According to DFT-r2SCAN, P-substituted zinc blende AlN (4.17% of anion sites) (stress-free, Al48P2N46 cell) (remark: not checked against measurements) has an energy difference from the wurtzite phase, E − E_wurtzite of 53.3 meV per formula unit.
At the HISS level, O-site N near the a-Al2O3/a-InGa3Zn2O8 interface (0.7 Å into the amorphous Al2O3 from interface 1, at a site bonded to 3 Al) (remark: one site in one model; a metastable level in HSE06; includes a wider rearrangement of the stack; not converged with the cell's size; the same calculation in HSE06 missed its lab check) shows a thermodynamic charge-state transition energy (+2/+1) measured from the valence band top of amorphous InGa3Zn2O8 of 1.67 eV.
At the r2SCAN molecular dynamics level, the recoil ejection of Si from the surface of α-cristobalite SiO2(101) with 4.9 single silanols per nm², then modified (OH replaced by Cl: 1.2 per nm²) (kick along the outward normal to the Si atom, which has 4 Si-O bonds to the surface and lies 2.77 Å below the highest atom, 1.63 nm² cell at 0 K, one trajectory after a recoil of 30.48 eV) shows a peak pull-back force F_max(Si) of 11.23 eV/Å, an outward normal displacement of Si at peak force of 0.54 Å, an emission angle with respect to the normal at the moment the silicon escapes the surface of 23 °, a kinetic energy of the outgoing silicon atom transverse to the surface normal as it comes free of 0.41 eV, a slab kinetic energy as the Si atom clears the surface of 4.43 eV and a maximum slab-atom displacement d_max as the Si clears the surface of 2.09 Å.
At the rev-vdW-DF2 level, the dissociation of adsorbed SiCl2I to adsorbed SiCl2 and I on Sc/Si-terminated ScSi(010) (unit cell with c < a < b) (remark: not checked against measurements) shows a ΔE_rxn (species adsorbed separately) of -1.23 eV.
At the rev-vdW-DF2 level, the Rh adatom on single-layer 1T-HfS2 (remark: the same calculation in r2SCAN+rVV10 missed its lab check on metal adatoms) shows an adatom binding energy relative to the free atom (negative = bound) of -4.657 eV.
According to optB88-vdW on rev-vdW-DF2 geometries, an ordered monolayer of the sulfonic acid C12H26O3S (R-SO3H → RSO3* + H*, R = dodecyl, H* on a surface anion) on unfunctionalized RuO2(110) (5.1 molecules per nm², 2 per cell) (remark: not checked against measurements; r2SCAN+rVV10's magnetism here may be an artefact; noisy by about 0.05 eV) has a work function of the bare surface of 5.75 eV.
According to r2SCAN+rVV10 + harmonic transition-state theory on rescaled r2SCAN geometries and vibrations, F_i migration in TiC [Fm-3m] (at rest F takes a site of C and pushes that atom out, under 1 bar of F2, as if the solution stayed dilute and no compound formed) (remark: not checked against measurements; one saddle of the network is mostly a move of host atoms, with an assumed prefactor; a lower path may have been missed; beyond the dilute limit, so only a formal value) has a common logarithm of the permeability coefficient in atoms per metre per second at 100 °C of -33.6, a common logarithm of the permeability coefficient in atoms per metre per second at 400 °C of -10.4 and a common logarithm of the permeability coefficient in atoms per metre per second at 800 °C of 0.7.
At the rev-vdW-DF2 level, the band of the C-H stretch of CH3 bonded to N (the higher in wavenumber of 2 such; 2 modes per cell) at the reacting site before the step SiMe3* → SiMe2* + Me* (earlier: SiMe3(NMe2) dissociates at its bond to NMe2) on clean Ir(111) surface (1.0 nm² cell) (remark: not checked against measurements) shows an integrated IR absorption intensity per cell, polarised along the surface normal of 20 km/mol.